Computed values

GaIn2P2As in I-4m2 (-1.5% biaxial strain in the (001) plane) was studied in PBEsol, where its wavenumber of the lowest-lying optical phonon at the Brillouin zone centre (negative if imaginary) equals 49.06 cm⁻¹, its mean κ_lat (T = 300 K) equals 17.71 W/(m·K), its lattice thermal conductivity κ_⊥ (normal to c) at 300 K equals 20.16 W/(m·K) and its direction-averaged lattice contribution to the thermal conductivity at 300 K with every element isotopically pure equals 17.89 W/(m·K).
Within HSE06, Zr4TiGa in P4/mmm is found to have an E_f of -0.1 eV per atom.
Within LDA, SrCu2O2 in I41/amd (-0.8% uniaxial strain along [110]) is found to have a total energy per atom referenced to zero strain of 0.186 meV/atom and a uniaxial stress σ (positive in tension) of -0.532 GPa.
InNi3 in Pm-3m (+2.4% uniaxial strain along [001]) was studied in HSE06, where its D(E) averaged from about 0.2 eV below to about 0.2 eV above E_F equals 0.323 states/eV per atom, its degree of spin polarisation around E_F equals -4.62 %, its largest atomic spin magnetic moment equals 0.602 μB, its total energy per atom referenced to zero strain equals 2.335 meV/atom and its uniaxial stress σ (positive in tension) equals 2.142 GPa.